IrPtAl2 (P4/mmm) was studied in MACE-MPA-0 (machine-learned potential), where its elastic stiffness c44 equals 83.73 GPa, its isotropic Poisson ratio (VRH) equals 0.344, its polycrystalline longitudinal sound velocity equals 5.279 km/s, its transverse wave speed c$_T$ in a polycrystalline solid equals 2.571 km/s and its θ$_D$^el equals 355.3 K. Mg$_4$CuIr (P4/mmm, No. 123) was studied in PET-OMAD-S (machine-learned potential), where its elastic stiffness c44 equals 23.84 GPa, its isotropic Poisson ratio (VRH) equals 0.302, its polycrystalline longitudinal sound velocity equals 4.540 km/s, its transverse wave speed c$_T$ in a polycrystalline solid equals 2.419 km/s and its θ$_D$^el equals 296.6 K.